* the reaction CH3N(CH2)NH2* + O* → CH3N(CH)NH2* + OH* on Ru(0001): rev-vdW-DF2 (remark: not checked against measurements) reaction energy at infinite separation of the adsorbed species 0.56 eV